formula; case; method; remark; result
H-transfer step from adsorbed AlHCl2 to the Mo(110) surface, AlHCl2* → AlCl2* + H*; -; harmonic transition-state theory on r²SCAN+rVV10//rev-vdW-DF2; the same calculation in rev-vdW-DF2 missed its lab check on barriers; "base-10 logarithm of the forward reaction rate constant in s⁻¹ at 200 °C 12.3; base-10 logarithm of the forward reaction rate constant in s⁻¹ at 300 °C 12.5; base-10 logarithm of the forward reaction rate constant in s⁻¹ at 400 °C 12.7; common logarithm of the rate constant of the back reaction in s⁻¹ per site, at 300 °C and unit coverages 11.0; log10 of the reactive sticking probability at 300 °C 0.0"
CH3C(O)NCH2* + O* -> CH3C(O)NCH* + OH* on Ir (111); -; harmonic transition-state theory on r²SCAN+rVV10//rev-vdW-DF2; the same calculation in rev-vdW-DF2 missed its lab check on barriers; "log10 of the forward rate constant in s⁻¹ at 200 °C, per site at unit coverages -1.6; log10 of the forward rate constant in s⁻¹ at 300 °C, per site at unit coverages 1.0; log10 of the forward rate constant in s⁻¹ at 400 °C, per site at unit coverages 2.8; common logarithm of the rate constant of the back reaction in s⁻¹ per site, at 300 °C and unit coverages 4.0"
formation of CH3O* and H* from CH3OH* on the Ru(0001) slab with EtCp preadsorbed at a surface density of 1.3 nm⁻²; 1.59 nm² cell; harmonic transition-state theory on rev-vdW-DF2; this method missed its lab check on clean surfaces' barriers; "base-10 logarithm of the forward reaction rate constant in s⁻¹ at 200 °C 8.8; base-10 logarithm of the forward reaction rate constant in s⁻¹ at 300 °C 9.4; base-10 logarithm of the forward reaction rate constant in s⁻¹ at 400 °C 9.9; common logarithm of the rate constant of the back reaction in s⁻¹ per site, at 300 °C and unit coverages 3.8"
surface reaction CH3OH(ads) → CH2OH(ads) + H(ads) on C49-TiSi2(021) with Si termination (lattice parameters a < c < b); -; harmonic transition-state theory on RPBE//rev-vdW-DF2; -; "base-10 logarithm of the forward reaction rate constant in s⁻¹ at 200 °C -4.4; base-10 logarithm of the forward reaction rate constant in s⁻¹ at 300 °C -1.6; base-10 logarithm of the forward reaction rate constant in s⁻¹ at 400 °C 0.3; common logarithm of the rate constant of the back reaction in s⁻¹ per site, at 300 °C and unit coverages -3.2; log10 of the reactive sticking probability at 300 °C -17.4"